Calculated properties

| Compound | Space group | Method | Remark | Energy of formation [eV/atom] |
|---|---|---|---|---|
| CuAt | #216 | SOGGA | - | -0.03 |
| ZrNiCuIn | #216 | DFT-r2SCAN | - | -0.38 |
| ScPt₂Ga | #194 | DFT-r2SCAN | - | -1.12 |
| Yb₂Ag₃RuSi₄ | #21 | DFT-r2SCAN | - | -0.43 |
| SrPd₃PtAg | #160 | WC | doubtful: it includes the strain energy of another functional's geometry | -0.34 |
| In4GaSb5 | R3m | PET-MAD-S 1.6 (machine-learned potential) | - | -0.23 |
| Ba₅Bi₂OSe | #123 | MACE-MPA-0 (machine-learned potential) | - | -1.54 |
| ordered PbS₀.₈Te₀.₂ | #166 | WC | doubtful: it includes the strain energy of another functional's geometry | -0.57 |
| InGaSe2 | C2/c | DFT-PBEsol | - | -0.47 |
| Zr₆FeIn₂ | #189 | DFT-PBEsol | - | -0.28 |
| MgAl₂GeN₄ | #121 | SevenNet-0 (machine-learned potential) | - | -1.01 |
| Mg₂ZnCdPt₂O₈ | #44 | optB86b-vdW | doubtful: it includes the strain energy of another functional's geometry | -1.57 |